{"formula": "polar orthorhombic (Pca21) ZrO2 with Lu on 12.5% of the cation sites and Ta on 12.5% of the cation sites", "case": "stress-free, one quasi-random Zr24Lu4Ta4O64 cell, single domain, axis 1 the long one and 3 along the polarization as counted from fluorite", "xc": "LDA", "remark": "not checked against measurements", "33 component of the piezoelectric stress tensor e [C/m²]": -1.72, "31 component of the piezoelectric stress tensor e [C/m²]": -1.35, "32 component of the piezoelectric stress tensor e [C/m²]": -1.58, "15 component of the piezoelectric stress tensor e [C/m²]": -0.20, "24 component of the piezoelectric stress tensor e [C/m²]": 0.79}
{"formula": "wurtzite GaN co-doped with Mg (16.7% of cation sites) and Hf (16.7% of cation sites)", "case": "zero external stress, random alloy modelled by one Ga32Mg8Hf8N48 SQS, no domain walls", "xc": "HSE06", "remark": "not checked against measurements", "33 component of the piezoelectric stress tensor e [C/m²]": 1.63, "31 component of the piezoelectric stress tensor e [C/m²]": -0.49, "15 component of the piezoelectric stress tensor e [C/m²]": -0.26, "substrate-clamped piezoelectric coefficient (e31,f) [C/m²]": -1.20}